Calculated properties

harmonic transition-state theory on optB88-vdW//rev-vdW-DF2 run on the reaction SiCl2I2* → SiCl2I* + I* on Co/Si-terminated CoSi(100) (remark: the same calculation in rev-vdW-DF2 missed its lab check on barriers) finished: log10 of the reverse rate constant in s⁻¹ at 300 °C, per site at unit coverages = -1.7, log10 of the reaction probability per incident gas molecule at 300 °C = 0.0
harmonic transition-state theory on r2SCAN+rVV10//rev-vdW-DF2 run on surface reaction TiCl4* + AlH3* → AlH3Cl* + TiCl3* on the Al-terminated γ-TiAl(110) surface (remark: the same calculation in rev-vdW-DF2 missed its lab check on barriers; a bond is so stretched that an adsorbate may be little more than its pieces; the energy of spin polarization is rev-vdW-DF2's; the slab's lower magnetic state isn't used) finished: log10 of the reverse rate constant in s⁻¹ at 300 °C, per site at unit coverages = 6.9
harmonic transition-state theory on RPBE//rev-vdW-DF2 run on the reaction Ru(cod)(CO)3* → Ru(CO)3* + cod* on Ru(0001), cod: 1,5-cyclooctadiene finished: log10 of the reverse rate constant in s⁻¹ at 300 °C, per site at unit coverages = -6.0, log10 of the reaction probability per incident gas molecule at 300 °C = -12.8
harmonic transition-state theory on rev-vdW-DF2 run on Al(Me-amd)(CH3)2* → Al(CH3)2* + Me-amd* on Al/Co-terminated CoAl(110), Me-amd: N,N'-dimethylacetamidinate (remark: this method missed its lab check on barriers; the barrier may be far too high, as the path may not begin at the reactant's lowest pose) finished: log10 of the reverse rate constant in s⁻¹ at 300 °C, per site at unit coverages = 7.5, log10 of the reaction probability per incident gas molecule at 300 °C = 0.0
harmonic transition-state theory on optB88-vdW//rev-vdW-DF2 run on bond-breaking step BH3* → BH2* + H* on chlorine-precovered molybdenum (110), 5.3 Cl nm⁻², supercell area of 1.12 nm² (remark: the same calculation in rev-vdW-DF2 missed its lab check on clean surfaces' barriers; the layer rearranges into a higher form than its reference, and a lower one may exist) finished: log10 of the reverse rate constant in s⁻¹ at 300 °C, per site at unit coverages = 8.5
harmonic transition-state theory on r2SCAN+rVV10//rev-vdW-DF2 run on Ru(CH3CH(CH2)CH3)Cl3* dissociation to RuCl3* and CH3CH(CH2)CH3* on Al-terminated RuAl(100) (remark: the same calculation in rev-vdW-DF2 missed its lab check on barriers; a bond is so stretched that an adsorbate may be little more than its pieces) finished: log10 of the reverse rate constant in s⁻¹ at 300 °C, per site at unit coverages = 4.1
harmonic transition-state theory on optB88-vdW//rev-vdW-DF2 run on OSiO(ads) → SiO(ads) + O(ads) on Al-terminated Al3Ti(110) (remark: the same calculation in rev-vdW-DF2 missed its lab check on barriers) finished: log10 of the reverse rate constant in s⁻¹ at 300 °C, per site at unit coverages = 8.6
harmonic transition-state theory on RPBE//rev-vdW-DF2 run on AlH2I* dissociation to AlHI* + H* at the (111) surface of copper (remark: an adsorbate has partly split) finished: log10 of the reverse rate constant in s⁻¹ at 300 °C, per site at unit coverages = 11.6
harmonic transition-state theory on rev-vdW-DF2 run on the reaction CCHCHCHC* → CHCHCHC* + C* on Al/Sc-terminated Al3Sc(111) (remark: this method missed its lab check on barriers; an adsorbed atom has sunk below the surface) finished: log10 of the reverse rate constant in s⁻¹ at 300 °C, per site at unit coverages = -1.5
harmonic transition-state theory on rev-vdW-DF2 run on SiN* + * → N* + Si* on Si-terminated tetragonal WSi2(112), with * a surface site (remark: this method missed its lab check on barriers; the saddle has no imaginary mode on a rigid slab) finished: log10 of the reverse rate constant in s⁻¹ at 300 °C, per site at unit coverages = 8.5
harmonic transition-state theory on rev-vdW-DF2 run on SiFI(ads) → SiF(ads) + I(ads) on NiSi(111) with mixed Ni/Si termination (remark: this method missed its lab check on barriers; the saddle has no imaginary mode on a rigid slab; the surface itself rearranges; the saddle is mainly another motion than the bond's breaking) finished: log10 of the reverse rate constant in s⁻¹ at 300 °C, per site at unit coverages = 5.2
harmonic transition-state theory on r2SCAN+rVV10//rev-vdW-DF2 run on dissociation of adsorbed Ti(CH3)2 into adsorbed Ti(CH2)(CH3) and adsorbed H on the Si-terminated (021) surface of C49-TiSi2 (indexed with a < c < b) (remark: the same calculation in rev-vdW-DF2 missed its lab check on barriers; the barrier may be far too high, as the path may not begin at the reactant's lowest pose) finished: log10 of the reverse rate constant in s⁻¹ at 300 °C, per site at unit coverages = 2.9